* alpha′-FeCo, neutral boron interstitial defect, 32-atom cell: PBEsol maximum host-atom displacement Δr_max 0.397 Å